Computed values

reaction AlCpI* → AlI* + (Cp)* on Al/Co-terminated CoAl(110) by RPBE//rev-vdW-DF2 (remark: this method puts whole depositions too far uphill) => reaction energy (each species adsorbed separately) 0.08 eV
amorphous In-Zn-O with In:Zn = 1:3, O atom (neighbours Zn at 1.97 Å (which has 5 O), Zn at 2.00 Å (4 O), In at 2.13 Å (5 O), In at 2.16 Å (6 O); 2.56 Å from the defect) at interstitial H (charge -1; as H on metal; nearest metals In at 2.0 Å, In at 2.1 Å, Zn at 2.4 Å, Zn at 2.6 Å and Zn at 2.7 Å) by r2SCAN (remark: such values missed their lab check; a learned potential made the glass; usually not the lowest form at this charge) => quadrupole coupling C_Q of ¹⁷O -0.63 MHz, field-gradient asymmetry η 0.49
isolated neutral As–Bi atom pair, lowest state found, referenced to the free atoms by scalar-relativistic r2SCAN (remark: not checked against measurements) => interaction energy (0.8 Å apart) 620.2 eV, interaction energy (0.9 Å apart) 381.2 eV, interaction energy (1 Å apart) 237.3 eV
clean (10-10) surface of AlN following HBr adsorption to a coverage of 3.2 molecules/nm², 0.93 nm² supercell by r2SCAN+rVV10 (remark: from a provisional projection) => mean H-N ICOHP (added H bonded to 1 N) -8.52 eV, mean H-N bond order ICOBI (added H bonded to 1 N) 0.83